Computed values

1. S6SiW2 in P2, neutral vacancy on the W sublattice, W-rich regime: r²SCAN+rVV10 E_form 6.87 eV
2. HgTe2Ti (0001) surface in P63/mmc: the study of adsorption in HSE06+D4 (starting from r²SCAN's structures) HSE06-D4 E_ad of Cl -0.15 eV
3. CaGa6La2 (0001) surface in P6/mmm: r²SCAN surface energy per unit area 1.29 J/m2
4. Be3Se2Te in I-4m2: r²SCAN+rVV10 crystallographic density D_x 4.60 g/cm3, atomisation energy per atom 4.01 eV atom⁻¹